DFT results

Q: What does rev-vdW-DF2 give for CH3O* on Al/Cu-terminated η2-CuAl(001) (b < c < a) (periodic surface cell of 1.23 square nanometres) (remark: the surface itself rearranges)?
A: The work function at a coverage of 4.1 per nm² is 3.33 eV, the q_Bader per adsorbate (average, 4.1 nm⁻²) is -0.92 e, the work function at a coverage of 5.7 per nm² is 3.25 eV and the q_Bader per adsorbate (average, 5.7 nm⁻²) is -0.89 e.

Task: estimate the rev-vdW-DF2//r2SCAN+rVV10 result for the reaction Pd* + 2 Cl* + C2H6(g) → Pd vacancy + PdCl(C2H5)(g) + HCl(g) at a top Pd atom (originally bonded to 4 Cl) on α-PdCl2(110) (1.55 nm² cell) (remark: r2SCAN+rVV10 missed its lab check on which materials etch).
Answer: ΔE_overall per atom removed 4.51 eV